First-principles data

We ran RPBE on Si3N4 (P63/m) (β-Si3N4-type structure, in shear on (10-10) along [-12-10], other stresses relaxed) (remark: the same calculation in r2SCAN missed its lab check; the crystal gives way abruptly) and found that its ideal shear strength τ<sub>max</sub> (first peak of true stress vs. strain) is 25.4 GPa. When gaseous Zr(OEt)4 (name: tetraethoxozirconium) is calculated with r2SCAN-D4//ωB97X-D3(BJ) (remark: not checked against measurements), the VIE is 8.31 eV and the adiabatic ionization energy (AIE) is 8.37 eV.